Simulation summary

When bulk SiGe (F-43m) in which Se substitutes for 6.25% of the Ge (N_Se = 1.5×10²¹ cm⁻³) (ordered alloy, periodic array of neutral dopants, at the undoped r2SCAN lattice, site symmetry -43m) is calculated with DFT (r2SCAN) (remark: not checked against measurements), the mean Se nearest-neighbour bond length is 2.557 Å, the magnitude of the Se off-centring from the lattice site is 0.00 Å and the mean undoped-host bond length at the substitution site is 2.402 Å.